First-principles data

According to PBEsol ΔSCF on r²SCAN+rVV10 geometries, a surface Zr atom (bonded to 6 O, and to O of the adsorbate; 1.5 Å below the adsorbate-free surface's top heavy atom) beside intact adsorbed BuPO3H2 on OH-terminated m-ZrO2(-111) (4.5 bridging OH nm⁻²) (θ = 0.75 nm⁻²) (remark: its lab check passed, but had no case like this; at best metastable, as a reacted form is lower; less sure for a transition metal in a compound) has a ΔE_B(Zr 3d5/2) relative to the substrate line of -0.11 eV. According to HSE06 ΔSCF on r²SCAN+rVV10 geometries, a Zr atom (bonded to 4 N, and to O of the surface) of intact adsorbed Zr(NMe2)4 on am-Al2O3 with a surface OH concentration of 7.2 per nm² (θ = 0.45 nm⁻²) (remark: not checked against measurements; one small patch, and a learned potential made the glass; the surface is metastable, as it has a lower form; at best metastable, as a reacted form is lower; less sure for a transition metal in a compound) has a Zr 3d5/2 CLS relative to Zr bonded to 4 N in gaseous TDMAZ of 0.65 eV.